Q: What does GGA-PBEsol give for sodium dysprosium sulfide (NaDyS$_2$) (space group No. 166) (biaxial ε$_∥$ = +2%, (11$\bar{2}$0) plane)?
A: The net spin moment is 1.25 μ_B/atom.